Calculated properties

wurtzite AlN (space group #186) (temperature: 500) was studied in Boltzmann equation in r2SCAN, where its mean lattice thermal conductivity at 500 K by the Boltzmann equation in r2SCAN equals 160.58 W/(m K), its lattice thermal conductivity in its worst direction at 500 K by the Boltzmann equation in r2SCAN equals 149.87 W/(m K), its ratio of the best direction's lattice thermal conductivity to the worst's at 500 K by the Boltzmann equation in r2SCAN equals 1.11, its mean width of the phonons, as a share of their frequency, at 500 K by the Boltzmann equation in r2SCAN equals 0.40 % and its share of the lattice thermal conductivity that is tunnelling between modes at 500 K by the Boltzmann equation in r2SCAN equals 0.00 %.